Formula, System, Theory, Remark, Result
one Ar atom on a free-standing trigonal prismatic (1H) MoSe2 monolayer with one top-plane Se atom removed, -, rev-vdW-DF2 on r2SCAN+rVV10 geometries, "r2SCAN+rVV10 missed its lab check on the few such cases measured; bonds of the sheet break open; new bonds form within the sheet; partly strain, at r2SCAN+rVV10's lattice constant", permeation transition-state energy relative to the gas phase 7.88 eV; penetration barrier from the upper-side physisorption minimum 8.01 eV
H2 (one molecule) on free-standing 1H-MoS2 monolayer with a V_MoS6 defect, -, RPBE-D3(0) on r2SCAN+rVV10 geometries, "r2SCAN+rVV10 missed its lab check on the few such cases measured; the empty opening is metastable; one such state, which may not be the lowest", "ΔE_diss for dissociative adsorption, negative if exothermic from the free gas -2.15 eV"
one Ar atom on a free-standing trigonal prismatic (1H) WSe2 monolayer with one top-plane Se atom removed, -, rev-vdW-DF2 on r2SCAN+rVV10 geometries, "r2SCAN+rVV10 missed its lab check on the few such cases measured; bonds of the sheet break open; new bonds form within the sheet; partly strain, at r2SCAN+rVV10's lattice constant", permeation transition-state energy relative to the gas phase 8.66 eV; penetration barrier from the upper-side physisorption minimum 8.75 eV
"one Xe atom on free-standing monolayer h-BN with a 16-atom hole (four rings, fused as in pyrene) whose 10 rim atoms each carry one H", "the relaxed defect's two sides differ, and one is called the upper", rev-vdW-DF2 on r2SCAN+rVV10 geometries, "r2SCAN+rVV10 missed its lab check on the few such cases measured; partly strain, at r2SCAN+rVV10's lattice constant; only a gas that has settled in a well meets a barrier", permeation transition-state energy relative to the gas phase -0.091 eV
one Cl2 molecule on free-standing graphene with a six-atom pore (one ring), -, HSE06-D3(BJ) on r2SCAN+rVV10 geometries, "r2SCAN+rVV10 missed its lab check on the few such cases measured; one such state, which may not be the lowest", "ΔE_diss for dissociative adsorption, negative if exothermic from the free gas -5.34 eV"